Formula; Symmetry; Case; Functional; Remark; Electron affinity [eV]
TaOsSb (tantalum osmium antimonide); F-43m; (110) face, 10.9 Å thick; hybrid DFT (HSE06); -; 4.09
(010) Pb4SnSe4Te surface; Cm; 4.3 Å thick; hybrid DFT (HSE06); -; 3.12
HfZrPtSe6 (hafnium zirconium platinum selenide); Cm; nanosheet, 2-layer-thick film; mBEEF; -; 4.83
CsKCd2Sb2 (cesium potassium cadmium antimonide); P-3m1; (11-20) face, 7.2 Å thick; DFT (r2SCAN); -; 3.06
(100) Rb2GeClBr3 surface; Immm; 10.3 Å thick; DFT (PBEsol); -; 3.20
Sn4GeSSe9; Cm; sheet, 2 layers; rVV10; doubtful; 5.69
germanium diarsenide; -; nanosheet; HISS; -; 3.68
(100) rubidium difluoroiodate surface; Pca21; 12.7 Å thick; DFT (r2SCAN); -; 1.96